Simulation summary

Task: estimate the r²SCAN result for substitutional nitrogen (N_O) with additional hydrogen near the a-Al2O3/a-InGaZnO4 heterointerface (6.6 Å from interface 2 on the amorphous InGaZnO4 side) (remark: one site in one model; includes a wider rearrangement of the stack; the passivant doesn't stay bonded at the defect; not checked against measurements).
Answer: binding energy (positive if bound) relative to a free H atom (Fermi level at the CBM of amorphous InGaZnO4) 3.53 eV

Task: estimate the HSE result for Al on Si's site with added H near the interface of nitrided SiO2 on 4H-SiC(11-20) (2.1 Å into the 4H-SiC from interface 1) (remark: one site in one model; the passivant doesn't stay bonded at the defect; its depth differs with its charge; not checked against measurements).
Answer: binding energy (positive if bound) relative to a free H atom (charge -1 before and after) -0.34 eV